Calculated properties

Calculations on B2 AuZn [Pm-3m] with RPBE yield a density of states N(E) averaged over approximately EF ± 0.4 eV of 0.245 states/eV per atom.

With PBEsol, we obtain for a sheet of SnPS3 [R-3] (2 layers) an E_vac − E_VBM of 5.73 eV.

Calculations on a (0 0 1)-oriented surface of FeSb₂ (iron diantimonide) [Pnnm] (7.8 Å film) with PET-OMat-S (machine-learned potential) yield a surface energy σ of 0.93 J/m^2.

Calculations on Ge₂Bi₂Se₅ [Cm] with PBEsol yield a cell volume per atom of 26.8 Å³/atom.

Calculations on a (112̄0)-oriented surface of ZnSnN₂ (zinc tin nitride) [R3m] (3.4 Å film) with PET-OMat-S (machine-learned potential) yield a surface energy σ of 0.99 J/m^2.

With PET-OMAD-S (machine-learned potential), we obtain for CsKAgBiI2Br4 [I-4m2] a highest Gamma-point phonon wavenumber of the calculated cell of 164.2 cm-1.

With PBE+D3(BJ), we obtain for a Sb_Mo center (site 2 of 2) in NbMo₂TiS₈ [P3m1] (1 in 6) a substitution energy of 4.58 eV.

Calculations on As substituting for Te (next to 3 Cd and 3 Mg) in CdMg4SeTe4 [R-3m] (1 in 12) with PBEsol yield a density of states N(E) averaged over approximately EF ± 0.4 eV of 0.227 states/eV per atom.